First-principles data

BNiRh [Pnma, No. 62], (012) surface plane, non-spin-polarized by r²SCAN → work function 4.75 eV
Au₃CsTe₃ [Pm-3n, No. 223], (211) surface plane by r2SCAN+rVV10 → work function 4.70 eV
IrZr₂ [I4/mcm, No. 140], (110) surface plane by r²SCAN → work function 3.39 eV
BaSb₂Sn [I4/mcm, No. 140], (100) surface plane by r2SCAN+rVV10 → work function 4.53 eV
YCoSn [Pnma], (201) surface by r²SCAN → work function 3.83 eV
Er₃Ni₆Sn₅ [Immm, No. 71], (012) surface plane, non-spin-polarized by r²SCAN → work function 3.98 eV
Na2HgPb [Cmcm], (100) surface by r2SCAN+rVV10 → work function 2.55 eV
BGe₃Nb₅ [P6₃/mcm, No. 193], (21-30) surface plane by r²SCAN → work function 4.50 eV